| Formula | Space group | System | Method | Remark | Result |
|---|---|---|---|---|---|
| the gas-phase reaction HCOOH → HCO + OH | - | - | a collision-limit estimate on ωB97M(2)//PBE0-D3(BJ) with Lindemann falloff | not checked against measurements | upper bound on the rate constant as log10(k/s⁻¹), 300 °C, 100 Pa N2 -27.4 |
| MoSi2 | I4/mmm | Hf on Si's site | r²SCAN + defect scattering theory | not checked against measurements; only the initial slope, as a whole at.% may add far less | Δρ_0,avg/c in the dilute limit 17.3 μΩ cm per at.%; dilute-limit defect resistivity per at.% for current along a 11.9 μΩ cm per at.%; c-axis residual resistivity per atomic percent in the dilute limit 28.0 μΩ cm per at.% |